Simulation summary

crystal & system & method & remark & result \\
\hline
Si0.5Ge0.5(100)-(2×1), with one H on each dimer atom & etch step (*Si)2(*SiH)Ge(OH) + H2O(g) → (*Si)(*SiH)Ge(OH)2 + *SiH (H2O breaking the Ge-Si back bond), at the Ge that starts bonded to O at 1.81, Si at 2.40, Si at 2.42 and Si at 2.46 Å, whose 2.42 Å bond breaks, 1.22 nm² cell & HSE06-D3(BJ)//r2SCAN+rVV10 & r2SCAN+rVV10 missed its lab check on barriers; one random arrangement of the alloy & activation energy from the adsorbed state 1.85 eV; relative TS energy (separated reactants = 0) 1.39 eV; backward barrier 0.95 eV \\
otherwise saturated Cl/Si(001)-(2×1) surface & reaction Si3H8(g) → Si2H5* + SiH3* (dissociative adsorption) at the two atoms of one dimer (bare Si and bare Si), 2.36 nm² cell & rev-vdW-DF2//r2SCAN+rVV10 & r2SCAN+rVV10 missed its lab check on barriers & activation energy from the adsorbed state 0.34 eV; relative energy of the TS (separated reactants = 0) -0.45 eV; reverse activation barrier E$_{a}$,r 2.15 eV; overall ΔE‡ (greatest rise from any state to any that follows it) 0.34 eV \\
amorphous HfO$_{2}$ with 6.7 OH/nm² & reaction OH* + SiMe3(NHSiMe3) → hmds* + H2O (SiMe3(NHSiMe3) = hexamethyldisilazane), 1.19 nm² cell & optB88-vdW//r2SCAN+rVV10 & r2SCAN+rVV10 missed its lab check on barriers; one patch of a glass that a learned potential made & activation barrier from the adsorbed state 1.18 eV; E$_{TS}$ − E(separated reactants) -0.03 eV \\
(101)-oriented α-cristobalite SiO$_{2}$ with 4.9 single surface silanol groups per square nanometer & etch step (*O)2SiF2 + HCOOH(g) → (*O)SiF2(OCHO) + *OH (HCOOH breaking the Si-O back bond; once the site has reacted with 1 HF), 1.63 nm² cell & HSE06-D3(BJ)//r2SCAN+rVV10 & r2SCAN+rVV10 missed its lab check on barriers; a higher saddle may lie on the way & activation energy from the adsorbed state 0.85 eV; relative TS energy (separated reactants = 0) 0.20 eV; backward barrier 0.07 eV; overall activation barrier ΔE‡ (largest uphill difference between any state and a subsequent one) 0.90 eV \\
bare Mo(110) surface & reaction BuSH → SBu* + H* (by S-H scission; BuSH = butanethiol), 1.12 nm² cell & optB88-vdW//r2SCAN+rVV10 & r2SCAN+rVV10 missed its lab check on barriers & activation barrier from the adsorbed state 0.18 eV; E$_{TS}$ − E(separated reactants) -1.67 eV \\
amorphous Si$_{3}$N$_{4}$ with surface densities of 4.3 NH$_{2}$ and 4.3 NH per nm² & reaction CF3COOH → O2CCF3* + H* (opening one of the surface's Si-N bonds), 1.16 nm² cell & r2SCAN+rVV10 & this method missed its lab check on barriers; its edge-sharing tetrahedra may be unusually reactive; one patch of a glass that a learned potential made; the slab has a lower form & activation barrier from the adsorbed state 0.00 eV; E$_{TS}$ − E(separated reactants) -0.96 eV; maximum barrier from a local minimum on the reaction path 0.43 eV \\
amorphous Ta$_{2}$O$_{5}$ with 4.7 OH/nm² & reaction Mo(cht)(CO)3 → Mo(cht)(CO)2* + CO (Mo(cht)(CO)3 = tricarbonyl(cycloheptatriene)molybdenum), 1.27 nm² cell & ωB97M-V//r2SCAN+rVV10 & r2SCAN+rVV10 missed its lab check on barriers; one patch of a glass that a learned potential made; other bonds change too; the slab has a lower form & activation barrier from the adsorbed state 1.57 eV; E$_{TS}$ − E(separated reactants) 0.13 eV \\
amorphous Al$_{2}$O$_{3}$ with 7.2 OH/nm² & reaction C6H5O* + H* → phenol at a full inhibitor layer of phenol (bound by phenol + OH* → C6H5O* + H2O; 3.6 per nm²), 1.11 nm² cell & rev-vdW-DF2//r2SCAN+rVV10 & r2SCAN+rVV10 missed its lab check on layers' densities and losses; one patch of a glass that a learned potential made; the slab has a lower form & activation energy 0.51 eV; ΔE$_{rxn}$ (adsorbed products) 0.25 eV; overall reaction energy to the desorbed, non-interacting products 1.00 eV; ΔE$_{des}$ (gaseous product) 0.75 eV \\
disordered RuO2 layer on Ru(0001), with 3.8 OH per nm² (a model of ruthenium's native oxide) & reaction Hacac → acac* + H* (by O-H scission; Hacac = acetylacetone (enol)), 1.57 nm² cell & optB88-vdW//r2SCAN+rVV10 & r2SCAN+rVV10 missed its lab check on barriers; a lower path may exist; its electronic state is in doubt; one patch of a glass that a learned potential made & activation barrier from the adsorbed state 0.49 eV; E$_{TS}$ − E(separated reactants) -0.72 eV \\
bare TiN(100) & reaction SiMe2(tBu)(NMe2) → C8H20NSi* + H* (by C-H scission, on the surface's metal atoms; SiMe2(tBu)(NMe2) = (tert-butyl)(dimethylamino)dimethylsilane), 1.16 nm² cell & r2SCAN+rVV10 & this method missed its lab check on barriers & activation barrier from the adsorbed state 1.83 eV; E$_{TS}$ − E(separated reactants) 0.74 eV \\